With r²SCAN, we obtain for the (010) surface of La2CuO4 [Cmce] (ending in O over La) a moment within spheres of topmost atoms (Cu) of 0.51 μB.

With r²SCAN on a learned potential's paths, we obtain for Na vacancy (V_Na) diffusion in NaCd4P3 [R-3m] (ion charge: 1, path: the easiest) a migration barrier of 0.71 eV.

With r²SCAN, we obtain for an electron trapped by its own lattice distortion in BaAl2Ge2O8 [C2/c] a trapping energy of 0.46 eV, a level below conduction band of 2.80 eV and a distortion energy of 2.34 eV.

With r²SCAN with HSE06 band edges, we obtain for Se on Al's site in Ag2Al2Se3S [C2] (in the growth that favours it most) a formation energy with Fermi level at valence band top (charge +1) of 1.12 eV, a formation energy with Fermi level at valence band top (charge 0) of 1.93 eV, a formation energy with Fermi level at valence band top (charge -1) of 3.21 eV, a formation energy with Fermi level at valence band top (charge -2) of 5.49 eV and a formation energy with Fermi level at valence band top (charge -3) of 7.87 eV.

With DD-RSH-CAM, we obtain for Bi vacancy in Sr4BiI5 [C2/m] (remark: further charges may be stable) a transition level above valence band (+3/+2) of 0.33 eV, a transition level below conduction band (+3/+2) of 2.37 eV, a transition level above valence band (+2/+1) of 0.74 eV, a transition level below conduction band (+2/+1) of 1.96 eV, a transition level above valence band (+1/0) of 2.59 eV and a transition level below conduction band (+1/0) of 0.11 eV.

Calculations on the Ba2NbO4(103) surface [I4/mmm] (terminated by a half layer of O, with O and Ba beneath) with r²SCAN yield a work function of 3.19 eV.

With PBE0, we obtain for F on O's site next to a vacancy of Al in α-Al2O3 [R-3c] (remark: F_O–v_Al(+3) can rearrange into a lower defect; the host may rearrange around F_O–v_Al(+3); the host may rearrange around F_O–v_Al(+2)) a transition level above valence band (+3/+2) of 0.59 eV.

With DD-RSH-CAM, we obtain for the Zr_Ag defect in Ag2Zr(SeO3)2F2 [Cmce] (8d site (0.22, 0, 0)) (remark: further charges may be stable) a transition level above valence band (+3/+1) of 2.78 eV and a transition level below conduction band (+3/+1) of 2.76 eV.